When the (010) surface of TcP₃ [Pnma, orthorhombic] (4.6 Å film) is calculated with HISS, the ionization potential is 4.71 eV.

When the neutral niobium vacancy in Nb₂GaC [R3̄m, rhombohedral] (28-atom cell) is calculated with hybrid DFT (HSE06), the density of states within about 0.4 eV of the Fermi level is 0.328 states/eV per atom.

We ran DFT-PBEsol on the (100) surface of BaCuCoF6 [C2] (5.6 Å film) and found that its electron affinity is 5.34 eV.

We ran HISS on the (010) surface of FeSbSe [P2₁/c, monoclinic] (6.0 Å film) and found that its calculated smallest direct gap is 1.454 eV.